First-principles data

clean Ir(111), surface Ir atom (bonded to 9 Ir, and to C of the adsorbate; 0.1 Å above the adsorbate-free surface's top heavy atom) beside the adsorbed product of the step NMe2* → NMe* + CH3* (earlier: NMe2 is adsorbed alone), surface coverage 0.98 nm⁻²
functional: RPBE ΔSCF on r2SCAN+rVV10 geometries
remark: its lab check passed, but had no case like this; the product may have lower forms
BE(Ir 4f7/2) relative to the Fermi edge with single-line experimental calibration: 60.45 eV
Ir 4f7/2 BE shift from the substrate signal: -0.36 eV